Computed values

With r²SCAN+rVV10, we obtain for Sb-121 Mossbauer data on Rb₂K₂CdSb₂ (R3̄m) a Sb isomer shift δ (vs. InSb) of 0.60 mm/s, an eQV_zz(Sb) of -7.27 mm/s, a V_zz at the Sb nucleus of 16.6 ×10²¹ V/m² and a Sb-site field-gradient asymmetry parameter of 0.00. With r²SCAN+rVV10, we obtain for Sb-121 Mossbauer data on AcMg₃Sb₃ (R3̄) a Sb isomer shift δ (vs. InSb) of 1.32 mm/s, an eQV_zz(Sb) of 1.76 mm/s, a V_zz at the Sb nucleus of 4.01 ×10²¹ V/m² and a Sb-site field-gradient asymmetry parameter of 0.97. Calculations on Sb-121 Mossbauer data on MnPt₆Sb (P4/mmm) with r2SCAN yield a Sb isomer shift δ (vs. InSb) of 0.22 mm/s, an eQV_zz(Sb) of -1.01 mm/s, a V_zz at the Sb nucleus of 2.30 ×10²¹ V/m² and a Sb-site field-gradient asymmetry parameter of 0.00. With r²SCAN+rVV10, we obtain for Sb-121 Mossbauer data on Ba₂In₂Sb₂P (P1̄) a Sb isomer shift δ (vs. InSb) of -0.96 mm/s, an eQV_zz(Sb) of 14.16 mm/s, a V_zz at the Sb nucleus of -32.3 ×10²¹ V/m² and a Sb-site field-gradient asymmetry parameter of 0.65. Calculations on Sb-121 Mossbauer data on InSb₃F₁₈ (P3̄c1) with r²SCAN+rVV10 yield a Sb isomer shift δ (vs. InSb) of 9.52 mm/s, an eQV_zz(Sb) of 4.47 mm/s, a V_zz at the Sb nucleus of -10.2 ×10²¹ V/m² and a Sb-site field-gradient asymmetry parameter of 0.77. With r2SCAN, we obtain for Sb-121 Mossbauer data on ZnSbF₅ (P2₁/c) a Sb isomer shift δ (vs. InSb) of -8.03 mm/s, an eQV_zz(Sb) of 10.75 mm/s, a V_zz at the Sb nucleus of -24.5 ×10²¹ V/m² and a Sb-site field-gradient asymmetry parameter of 0.04. With r²SCAN+rVV10, we obtain for Sb-121 Mossbauer data on B2 DySb a Sb isomer shift δ (vs. InSb) of 0.46 mm/s and an eQV_zz(Sb) of 0.00 mm/s. Calculations on the 121Sb Mössbauer spectrum of Ba4SbP (C2/c) with r²SCAN+rVV10 yield a Sb isomer shift δ (vs. InSb) of 1.05 mm/s, an eQV_zz(Sb) of -2.13 mm/s, a V_zz at the Sb nucleus of 4.86 ×10²¹ V/m² and a Sb-site field-gradient asymmetry parameter of 0.91. With r²SCAN+rVV10, we obtain for Sb-121 Mossbauer data on Sn₂BiSb (R3̄m) a Sb isomer shift δ (vs. InSb) of -1.37 mm/s, an eQV_zz(Sb) of 0.20 mm/s, a V_zz at the Sb nucleus of -0.46 ×10²¹ V/m² and a Sb-site field-gradient asymmetry parameter of 0.00. Calculations on Sb-121 Mossbauer data on MnAu₁₄Sb (Amm2) with r2SCAN yield a Sb isomer shift δ (vs. InSb) of -2.22 mm/s, an eQV_zz(Sb) of 7.66 mm/s, a V_zz at the Sb nucleus of -17.5 ×10²¹ V/m² and a Sb-site field-gradient asymmetry parameter of 0.05. Calculations on Sb-121 Mossbauer data on MnSbTe₂I (C2/m) with r²SCAN+rVV10 yield a Sb isomer shift δ (vs. InSb) of -5.33 mm/s, an eQV_zz(Sb) of 5.99 mm/s, a V_zz at the Sb nucleus of -13.7 ×10²¹ V/m² and a Sb-site field-gradient asymmetry parameter of 0.10. Calculations on Sb-121 Mossbauer data on KSr₂SbCl₈ (P2/m) with r²SCAN+rVV10 yield a Sb isomer shift δ (vs. InSb) of -10.83 mm/s, an eQV_zz(Sb) of -2.65 mm/s, a V_zz at the Sb nucleus of 6.04 ×10²¹ V/m² and a Sb-site field-gradient asymmetry parameter of 0.02. Calculations on Sb-121 Mossbauer data on Ti₅FeSb₂ (I4/mcm) with r2SCAN yield a Sb isomer shift δ (vs. InSb) of 2.14 mm/s, an eQV_zz(Sb) of -5.58 mm/s, a V_zz at the Sb nucleus of 12.7 ×10²¹ V/m² and a Sb-site field-gradient asymmetry parameter of 0.93. With r2SCAN, we obtain for the 121Sb Mössbauer spectrum of La3Co3Sb (P21/m) a Sb isomer shift δ (vs. InSb) of 1.18 mm/s, an eQV_zz(Sb) of 2.61 mm/s, a V_zz at the Sb nucleus of -5.96 ×10²¹ V/m² and a Sb-site field-gradient asymmetry parameter of 0.32. Calculations on Sb-121 Mossbauer data on ZrTiSb (I4/mmm) with r2SCAN yield a Sb isomer shift δ (vs. InSb) of 2.46 mm/s, an eQV_zz(Sb) of -0.53 mm/s and a V_zz at the Sb nucleus of 1.21 ×10²¹ V/m². With r2SCAN, we obtain for Sb-121 Mossbauer data on TlSbF₆ (R3̄m) a Sb isomer shift δ (vs. InSb) of 9.87 mm/s, an eQV_zz(Sb) of 0.71 mm/s, a V_zz at the Sb nucleus of -1.61 ×10²¹ V/m² and a Sb-site field-gradient asymmetry parameter of 0.00. With r2SCAN, we obtain for Sb-121 Mossbauer data on cubic antiperovskite Ca₃SbN a Sb isomer shift δ (vs. InSb) of 1.84 mm/s and an eQV_zz(Sb) of 0.00 mm/s. With r2SCAN, we obtain for Sb-121 Mossbauer data on Sr₂Rh₄Sn₃Sb (P4̄m2) a Sb isomer shift δ (vs. InSb) of 1.47 mm/s, an eQV_zz(Sb) of 6.44 mm/s, a V_zz at the Sb nucleus of -14.7 ×10²¹ V/m² and a Sb-site field-gradient asymmetry parameter of 0.00. Calculations on Sb-121 Mossbauer data on CaHfSb (P4/nmm) with r²SCAN+rVV10 yield a Sb isomer shift δ (vs. InSb) of 2.02 mm/s, an eQV_zz(Sb) of -0.95 mm/s, a V_zz at the Sb nucleus of 2.16 ×10²¹ V/m² and a Sb-site field-gradient asymmetry parameter of 0.00. With r²SCAN+rVV10, we obtain for the 121Sb Mössbauer spectrum of Y6SbTe3S2 (C2/m) a Sb isomer shift δ (vs. InSb) of 1.71 mm/s, an eQV_zz(Sb) of 0.28 mm/s, a V_zz at the Sb nucleus of -0.64 ×10²¹ V/m² and a Sb-site field-gradient asymmetry parameter of 0.41. With r²SCAN+rVV10, we obtain for Sb-121 Mossbauer data on AgSbSCl₂ (Cmcm) a Sb isomer shift δ (vs. InSb) of -7.69 mm/s, an eQV_zz(Sb) of -8.49 mm/s, a V_zz at the Sb nucleus of 19.4 ×10²¹ V/m² and a Sb-site field-gradient asymmetry parameter of 0.76. Calculations on the 121Sb Mössbauer spectrum of Ag2AuSbS4 (Pmn21) with r2SCAN yield a Sb isomer shift δ (vs. InSb) of 1.08 mm/s, an eQV_zz(Sb) of 3.80 mm/s, a V_zz at the Sb nucleus of -8.66 ×10²¹ V/m² and a Sb-site field-gradient asymmetry parameter of 0.78. Calculations on Sb-121 Mossbauer data on Pu₃Sb (Pm3̄m) with r²SCAN+rVV10 yield a Sb isomer shift δ (vs. InSb) of 1.87 mm/s and an eQV_zz(Sb) of 0.00 mm/s. Calculations on Sb-121 Mossbauer data on Ba₂Ni₂Sb₂N (C2/m) with r2SCAN yield a Sb isomer shift δ (vs. InSb) of 0.71 mm/s, an eQV_zz(Sb) of 4.98 mm/s, a V_zz at the Sb nucleus of -11.3 ×10²¹ V/m² and a Sb-site field-gradient asymmetry parameter of 0.79.